First-principles data

formula  symmetry  case  functional  spin density integrated over the atom's Voronoi cell [electrons]
diamond cubic elemental silicon  Fd-3m  complex formed by the carbon interstitial and the hydrogen interstitial, charge 0, spin 1/2, about C1 symmetry, nucleus: Si with 1 C at 1.91 Å and 3 Si at 2.32 to 2.44 Å, 2.77 Å from the atom with the most spin  r²SCAN on HSE06 geometries  0.018